Computed values

crystal; case; functional; remark; Mo 3d5/2 core-level binding energy relative to EF (calibrated against one experimental peak) [eV]; Mo 3d5/2 core-level shift with respect to the substrate line [eV]; initial-state contribution to the Mo 3d5/2 core-level shift relative to the substrate peak [eV]; ΔBE_final(Mo 3d5/2) vs. substrate peak [eV]
pristine Mo(110); "surface Mo atom (bonded to 10 Mo, and to I of the adsorbate; level with the adsorbate-free surface's top heavy atom; one of 6 alike) beside intact adsorbed TiI4, θ = 0.89 nm⁻²"; r2SCAN ΔSCF on r2SCAN+rVV10 geometries; "its lab check passed, but had no case like this; partly dissociated, with a bond stretched by over 18%; at best metastable, as a reacted form is lower"; 227.66; -0.24; -0.09; -0.15